Simulation summary

With PBEsol+DMFT, we obtain for Mg2PdO3 (Immm) (+4.5% shear strain between [100] and [010]) a theoretical energy gap of 1.17 eV. With PBEsol, we obtain for VTi2WO8 (P2/m) a theoretical energy gap of 0.00 eV. Calculations on germanium diselenide (I-42d) with r2SCANh yield a theoretical energy gap of 2.61 eV. In the lab, GeSe2 (amorphous) shows an optical gap of 2.2 eV (optical absorption). Calculations on ferrocene (C10H10Fe) (P2_1/c) with LDA yield a theoretical energy gap of 2.51 eV. Calculations on Al2Cu (I41/amd) with N12-SX yield a theoretical energy gap of 0.00 eV. In the lab, Al2Cu (Al2Cu type, I4/mcm) shows a band gap of 0 eV (a metal, no gap). Calculations on GeBi2Te4 (R-3m) (biaxial ε_∥ = +1%, (10-10) plane) with DSH yield a theoretical energy gap of 0.94 eV. When unstrained GeBi2Te4 (trigonal, R-3m) is measured, the band gap is 0.19 eV. Calculations on PtHfSr2O6 (C2/m) (under an applied pressure of 10 GPa) with HSE06 yield a theoretical energy gap of 3.62 eV. With BEEF-vdW, we obtain for BaCu4Se3 (Cmcm) (remark: doubtful: the gap is so narrow that the bands may be crossed or inverted) a theoretical energy gap of 0.04 eV.